orthorhombic KNaHg₂F₆ [Pmc2₁, No. 26] was studied in DFT-r2SCAN, where its magnetic moment equals 0.0 μB/atom. rhombohedral Ca₃CoScO₆ [R3̄c, No. 167] was studied in r2SCAN+U, where its density equals 4.19 g/cm³ and its energy above competing phases equals -19 meV/atom. the oxygen-bridged dimer of Cl-terminated Si (left) and F-terminated Si(NH) (right), subjected to +2% strain was studied in VASP (PBE, half hole), where its O 1s shift equals -0.88 eV and its Si 2p shift of the left atom equals 1.70 eV. Within DFT-r2SCAN, tetragonal LiBO₂ (lithium metaborate) [I4̄2d, No. 122] is found to have an electronic permittivity by r2SCAN of 2.81. Within r2SCAN with spin-orbit coupling, Cu3TaTe4 [P-43m] is found to have an overall share of the conduction edge's spins on one axis in r2SCAN of 33 % and a valley splitting of the valence edge in r2SCAN of 0.000 meV. Within DFT-PBE, the (001) surface of TaW [P4/nmm] is found to have a surface energy of 3.2 J/m2. rhombohedral Cs₂Pd₃Hg₅ [R3̄m, No. 166] was studied in DFT-r2SCAN, where its volume equals 29 Å³/atom. Within DFT-HSE06, orthorhombic NaBa₂H₅ [Cccm, No. 66] is found to have a calculated least direct gap of 4.03 eV. Within r2SCAN+D4, the (0001) facet of rhombohedral TiNF (titanium nitride fluoride) [R3̄m, No. 166] is found to have a surface energy of 0.1 J/m2. Within DFT-r2SCAN, hexagonal CaAlSi [P6₃/mmc, No. 194] (face: (0 0 1)) is found to have a surface energy of the lowest termination of (001) of 0.82 J/m² and a work function of the lowest termination of (001) of 2.91 eV. The (101) facet of orthorhombic BaMgPt [Pnma, No. 62] was studied in DFT-r2SCAN, where its work function equals 2.3 eV. The (0001) facet of hexagonal ScBe₅ [P6/mmm, No. 191] was studied in DFT-r2SCAN, where its surface energy equals 2.5 J/m2. orthorhombic beryllium silicon nitride was studied in DD-r2SCANH, where its calculated band gap equals 7.5 eV. F–Si(O)(O)–O–Si(O)–CH3 dimers at −1% strain was studied in VASP (PBE, half hole), where its O 1s shift equals -0.04 eV and its Si 2p shift of the right atom equals 1.72 eV. hexagonal NaH (sodium hydride) [P6₃/mmc, No. 194] was studied in DFT-r2SCAN, where its formation energy equals -0.2 eV/atom. In the lab, NaH (rock-salt, Fm-3m) shows a formation enthalpy of -56.3 kJ/mol, or -0.292 eV/atom (298 K). Within r2SCAN+rVV10, the (116) surface of Cs2YbI4 [I4/mmm] (remark: may be polar) is found to have a surface energy of 0.3 J/m2. tetragonal ZrNbSe [P4/nmm, No. 129] was studied in the learned potential PET-MAD, at its own relaxed structure and not DFT's, where its volume in a learned potential, at its own relaxed structure equals 20.94 Å³ per atom, its formation energy in a learned potential, at its own relaxed structures equals -0.978 eV per atom and its energy above rivals in a learned potential, at its own relaxed structures equals 68 meV per atom. Within DFT-r2SCAN, the (101̄1) facet of hexagonal Os (osmium) [P6₃/mmc, No. 194] is found to have a surface energy of 3.7 J/m2. Within DFT-r2SCAN, tetragonal CaMgF₄ [I4₁/a, No. 88] is found to have a volume of 12 Å³/atom. Within band alignment (HSE06, as a correction to r2SCAN+rVV10), the (100) surface of Ba2GaSbO6 [Fm-3m] (against: water) is found to have a margin for making hydrogen at pH 7 by HSE06 of 0.47 eV, a margin for making oxygen at pH 7 by HSE06 of 0.56 eV and a limiting margin for splitting neutral water by HSE06 of 0.47 eV. Within r2SCAN+rVV10, tetragonal CdTh(AsO₄)₂ [I4̄m2, No. 119] is found to have a hole mass in the heaviest direction of 4.29 mₑ, a holes' distance to the next band at their edge of 0.16 eV, an electrons' least distance to the next band, among the states near their edge of 2.09 eV and a holes' least distance to the next band, among the states near their edge of 0.01 eV. tetragonal ordered Ta₂Se₀.₅S₀.₅ [P4mm, No. 99] was studied in rev-vdW-DF2, where its barrier to sliding equals 12.15 meV/Å². Within HSE06 defect energies with mass action, WSe₂ with 10^20.7 niobium dopant atoms per cubic centimetre, synthesized at 1100 °C with the anion share set to 0.6 (remark: an upper limit) is found to have a log10 of the compensating charge per cm³ of 12. Within DFT-PBE, the (210) facet of cubic Pt₂Ga [Fm3̄m, No. 225] is found to have a work function of 4.9 eV.